Crystal	Space group	System	Method	Remark	Defect formation enthalpy ΔHf [eV]
LaNbO4	P21	neutral O vacancy (site 1 of 4), 24-atom cell, from the pure elements	SCAN	doubtful: it includes the strain energy of another functional's geometry	6.0
CoCu4Ni3	No. 99	neutral Cu-on-Co antisite defect (Cu_Co), 32-atom cell, μi = μi(pure element)	r2SCAN	-	0.0
La2MnRh4Ge3	P-4m2	neutral Mn-on-La antisite, 30-atom cell, from the pure elements	PBEsol	not the ground state	3.8
As2InK2Na	No. 15	neutral K-on-In antisite defect (K_In), 24-atom cell, μi = μi(pure element)	HSE06	doubtful: it includes the strain energy of another functional's geometry	2.7
LaOSr	No. 2	neutral missing La atom (v_La) (site 1 of 2), 36-atom cell, μi = μi(pure element)	HSE06	doubtful: it includes the strain energy of another functional's geometry	2.3
Cu11Ga3	No. 6	neutral missing Ga atom (v_Ga) (site 2 of 2), 28-atom supercell, Ga-rich conditions	PBEsol	-	1.9
AuIn2Ni3	No. 187	neutral In-on-Ni antisite defect (In_Ni), 36-atom cell, μi = μi(pure element)	PBEsol	-	0.6
Cd3Mg5S8	No. 81	neutral Cd-on-Mg antisite defect (Cd_Mg) (site 4 of 4), 32-atom cell, μi = μi(pure element)	WC	doubtful: it includes the strain energy of another functional's geometry	1.6